Computed values

compound; space group; theory; result
monoclinic AuAgSe; C2/m; r2SCAN; "density 9.58 g/cm³; energy above competing phases 1 meV/atom; cohesive energy 3.07 eV/atom"
monoclinic V2U2CuKO12; Pc; r2SCAN; "density 4.96 g/cm³; energy above competing phases 20 meV/atom; cohesive energy 5.99 eV/atom"
monoclinic radium nitrate; P21/m; r²SCAN+rVV10; "density 4.19 g/cm³; energy above competing phases 30 meV/atom; cohesive energy 4.33 eV/atom"
Sc5Pd4Pt5ZnSn4; R3m; r2SCAN; "density 10.58 g/cm³; energy above competing phases 52 meV/atom; cohesive energy 5.11 eV/atom; states at Fermi level 0.40 per eV per atom"
Ir2ZrAl; P4/mmm; r2SCAN; "density 13.22 g/cm³; cohesive energy 6.83 eV/atom; states at Fermi level 0.279 per eV per atom"
cubic Ni5Co12Sc7; P-43m; r2SCAN; "density 6.82 g/cm³; energy above competing phases 36 meV/atom; cohesive energy 4.79 eV/atom; states at Fermi level 0.73 per eV per atom"
tetragonal Ti2ThRb2O7; I4/mmm; r2SCAN; "density 5.98 g/cm³; energy above competing phases 53 meV/atom; cohesive energy 6.23 eV/atom"
cubic InRhTcHf; F-43m; r2SCAN; "density 12.19 g/cm³; energy above competing phases 129 meV/atom; cohesive energy 5.61 eV/atom; states at Fermi level 1.25 per eV per atom"
orthorhombic ScBaLiS3; Cmcm; r2SCAN; "density 3.63 g/cm³; energy above competing phases 3 meV/atom; cohesive energy 4.91 eV/atom"
monoclinic Nb16Sr6NaCsO32; Pm; r2SCAN; "density 5.81 g/cm³; energy above competing phases 20 meV/atom; cohesive energy 6.49 eV/atom"
monoclinic VTiSb4; P2/m; r2SCAN; "density 6.59 g/cm³; energy above competing phases 107 meV/atom; cohesive energy 3.43 eV/atom; states at Fermi level 0.43 per eV per atom"
monoclinic AuMn2Te6; P21/c; r2SCAN; "density 7.15 g/cm³; energy above competing phases 47 meV/atom; cohesive energy 2.86 eV/atom; states at Fermi level 0.31 per eV per atom"
LiGdHg2Cd12S16; Cm; r²SCAN+rVV10; "density 5.12 g/cm³; energy above competing phases 57 meV/atom; cohesive energy 3.08 eV/atom"
orthorhombic RhEr2B6; Pbam; r2SCAN; "density 8.85 g/cm³; energy above competing phases -21 meV/atom; states at Fermi level 0.33 per eV per atom"
NaYTe2; R-3m; r²SCAN+rVV10; "density 4.87 g/cm³; energy above competing phases -111 meV/atom; cohesive energy 4.19 eV/atom"
Ba24LaO25; C2; r2SCAN; "density 5.83 g/cm³; energy above competing phases 66 meV/atom; cohesive energy 5.19 eV/atom"